Within r2SCAN+rVV10 shifted to the HSE06 gap, orthorhombic RbCaBr$_3$ (Pnma) is found to have a static refractive index n(0) of 1.72, an ε$_{inf}$ of 2.97, a refractive index at a wavelength of 589 nm of 1.75, a Δn(λ → ∞) of 0.004, a birefringence Δn at 589 nm of 0.004 and a reciprocal dispersive power of 35. Within r2SCAN+U shifted to the HSE06 gap, monoclinic MnVO$_4$·H$_2$O (C2/c) is found to have a static refractive index n(0) of 1.98, an ε$_{inf}$ of 3.91, a refractive index at a wavelength of 589 nm of 2.05, a Δn(λ → ∞) of 0.201, a birefringence Δn at 589 nm of 0.219 and a reciprocal dispersive power of 19. monoclinic BiN$_2$F$_3$ (P2$_1$/m) was studied in r2SCAN shifted to the HSE06 gap + SOC, where its static refractive index n(0) equals 1.61, its ε$_{inf}$ equals 2.58, its refractive index at a wavelength of 589 nm equals 1.63, its Δn(λ → ∞) equals 0.147, its birefringence Δn at 589 nm equals 0.158 and its reciprocal dispersive power equals 38. Within r2SCAN+rVV10 shifted to the HSE06 gap, trigonal RbSrLaBr$_6$ (P$\bar{3}$1c) is found to have a static refractive index n(0) of 1.68, an ε$_{inf}$ of 2.81, a refractive index at a wavelength of 589 nm of 1.70, a Δn(λ → ∞) of 0.016, a birefringence Δn at 589 nm of 0.017 and a reciprocal dispersive power of 36. K3Au3Sb2 (R-3m) was studied in r2SCAN+rVV10 shifted to the HSE06 gap, where its static refractive index n(0) equals 3.23, its ε$_{inf}$ equals 10.4, its refractive index at a wavelength of 589 nm equals 4.48, its Δn(λ → ∞) equals 0.027, its birefringence Δn at 589 nm equals 0.497 and its direct optical absorption onset E$_{onset}$ at 1 μm⁻¹ equals 1.43 eV. Within r2SCAN shifted to the HSE06 gap, cubic RhAsSe (P2$_1$3) is found to have a static refractive index n(0) of 4.10, an ε$_{inf}$ of 16.8, a refractive index at a wavelength of 589 nm of 5.39, a direct optical absorption onset E$_{onset}$ at 1 μm⁻¹ of 1.95 eV, a computed offset of the absorption onset above the band gap of 0.45 eV and a direct optical absorption onset E$_{onset}$ at 10 μm⁻¹ of 2.03 eV. Within r2SCAN shifted to the HSE06 gap, tetragonal K$_2$BaNb$_2$O$_7$ (I4/mmm) is found to have a static refractive index n(0) of 2.05, an ε$_{inf}$ of 4.20, a refractive index at a wavelength of 589 nm of 2.11, a Δn(λ → ∞) of 0.040, a birefringence Δn at 589 nm of 0.035 and a reciprocal dispersive power of 23. orthorhombic TlIn$_2$GaSe$_4$ (I222) was studied in r2SCAN+rVV10 shifted to the HSE06 gap, where its static refractive index n(0) equals 3.07, its ε$_{inf}$ equals 9.41, its refractive index at a wavelength of 589 nm equals 3.70, its Δn(λ → ∞) equals 0.215, its birefringence Δn at 589 nm equals 0.162 and its direct optical absorption onset E$_{onset}$ at 1 μm⁻¹ equals 1.86 eV.